Computed values

According to ωB97X-D3(BJ), gaseous IrI4⁺ (singlet, cation of: iridium tetraiodide) has a center-to-ligand Ir-I separation of 2.445 Å, a smallest I–Ir–I valence angle of 109 deg and a widest I–Ir–I angle of 110 deg.
According to ωB97X-D3(BJ), the gas-phase protolysis Ir(EtCp)(chd) + HI → Ir(chd)I + EtCpH (EtCpH: 1-ethylcyclopentadiene, chd: 1,3-cyclohexadiene) has a length of the new iridium–iodine bond in the first reaction product of 2.52 Å, a Mayer bond order between the newly bonded Ir and I atoms in the first product of 1.01, a charge on Ir in the first product from Hirshfeld population analysis of 0.10 e, a r(H–C) for the bond formed in the second product of 1.11 Å and a Mayer bond order of the second product's new hydrogen–carbon bond of 0.92.
At the ωB97X-D3(BJ) level, the gas-phase protolysis Ir(C2H4)2Cp + HI → Ir(C2H4)2I + CpH shows a length of the new iridium–iodine bond in the first reaction product of 2.57 Å, a Mayer bond order between the newly bonded Ir and I atoms in the first product of 0.88, a charge on Ir in the first product from Hirshfeld population analysis of 0.21 e, a r(H–C) for the bond formed in the second product of 1.11 Å and a Mayer bond order of the second product's new hydrogen–carbon bond of 0.92.
According to PBE0-D3(BJ), gaseous IrI2 (remark: spin-orbit coupling is treated only roughly) has an Ir-I internuclear separation (center-ligand) of 2.481 Å, an IAO atomic charge at the Ir centre of 0.44 e and a QTAIM atomic charge q(Ir) at the central atom of 0.33 e.